First-principles data

According to r2SCAN+rVV10, Ge11MoTe8Se4 (space group P3m1) has a density of 6.15 g/cm³, an energy above competing phases of 152 meV/atom, a cohesive energy of 3.42 eV/atom and a states at Fermi level of 0.27 per eV per atom.
According to r2SCAN, Al₃TaN₄ (space group P6₃/mmc) has a density of 7.47 g/cm³, an energy above competing phases of 141 meV/atom and a cohesive energy of 6.16 eV/atom.
According to r2SCAN, MgPdHg₂ (space group Fm-3m) has a magnetic moment of 0.00 μB/atom.
At the r2SCAN level, the Li₃Mg₂Zn₇In₃Se₂S₁₃(13-1) surface (space group P1) shows a surface energy of 0.58 J/m2.
At the r2SCAN+rVV10 level, BaBe₂As₂ (space group I4/mmm) shows a magnetic moment of 0.00 μB/atom.
At the r2SCAN level, Zn₂TiSnN₄ (space group Pmn2₁) shows a magnetic moment of 0.00 μB/atom.
At the r2SCAN level, Zr₃Ge₂AsSeS₂ (space group P4/nmm) shows a density of 6.35 g/cm³, an energy above competing phases of 48 meV/atom, a cohesive energy of 5.26 eV/atom and a states at Fermi level of 0.24 per eV per atom.
According to r2SCAN, VIr₄Be₃ (space group Pmmn) has a magnetic moment of 0.00 μB/atom.
At the PBEsol level, MgGeO₃ (space group C2/m) shows a shear modulus of 70 GPa and a Young's modulus of 176 GPa.
At the r2SCAN level, VBO4 (space group I41/amd) shows a magnetic moment of 0.00 μB/atom.
At the r2SCAN level, the Sc₂Ga₄O₉(10-14) surface (space group P6₃/mcm) shows a surface energy of 1.44 J/m2.
According to r2SCAN, CsLa3SnTe3 (space group P21/m) has a magnetic moment of 0.00 μB/atom.
At the r2SCAN level, SrZnO2 (space group Pnma) shows an electron mass in the lightest direction of 0.31 mₑ, an electron mass in the heaviest direction of 0.39 mₑ, an electrons' distance to the next band at their edge of 1.68 eV, an electrons' least distance to the next band, among the states near their edge of 1.27 eV, a distance from the electrons' edge to the other spin's of 0.00 eV and a hole mass in the lightest direction of 0.84 mₑ.
At the r2SCAN level, the Zn₃Sn(CN₂)₄(013) surface (space group C2) (remark: perhaps lowered by a distortion) shows a surface energy of 0.23 J/m2.
At the r2SCAN level, Cs₂HfO₂(O₂) (space group Cmcm) shows a density of 6.18 g/cm³, an energy above competing phases of 73 meV/atom and a cohesive energy of 5.02 eV/atom.
According to r2SCAN, the (001) surface of Ni9SiTe2 (space group P-4m2) has a work function of 4.24 eV.